According to r2SCAN+rVV10, TaAuN2 (space group R-3m) has a net magnetization of 0.00 μB/atom.
According to r2SCAN+U, Mn7O6Cl2 (space group P2) has a net magnetization of 0.33 μB/atom.
According to r²SCAN, Ga5Ba3Si (space group P-6m2) has a net magnetization of 0.00 μB/atom.
At the r2SCAN+rVV10 level, ScAuO2 (space group R-3m) shows a net magnetization of 0.00 μB/atom.
According to r²SCAN, Bi4Ba2O9 (space group Cm) has a net magnetization of 0.00 μB/atom.
According to HSEsol, PbCs2F6 (space group P-3m1) has a net magnetization of 0.00 μB/atom.
At the r²SCAN level, CoFe2Sc (space group R-3m) shows a net magnetization of 1.46 μB/atom.
At the r²SCAN level, Nb2Co3Ga (space group P63/mmc) shows a net magnetization of 1.07 μB/atom.
According to r²SCAN, MnCuSeI (space group P4/nmm) has a net magnetization of 0.00 μB/atom.
At the r²SCAN level, Li9Sm3Zn4 (space group P4/mmm) (remark: 4f moments left out) shows a net magnetization of 0.02 μB/atom.
According to GGA-PBE, Sc2C (space group P-3m1) has a net magnetization of 0.00 μB/atom.
At the r2SCAN+U level, ReFeMn2O8 (space group P2) shows a net magnetization of 0.25 μB/atom.